| compound | space group | case | method | result |
|---|---|---|---|---|
| monoclinic Ba2C2NiTe | P2/c | - | r2SCAN+rVV10 | volume 27.9 Å³ per atom |
| CaHg2F6 | P-62m | gap: HSE06 | the Bethe-Salpeter equation (on r2SCAN's bands) | binding energy of the lowest singlet exciton by the Bethe-Salpeter equation 0.499 eV; height of the first bright exciton above the lowest singlet 120 meV; total oscillator strength of the first bright exciton 0.14 per nm³; best-polarised oscillator strength of the first bright exciton 0.2 per nm³ |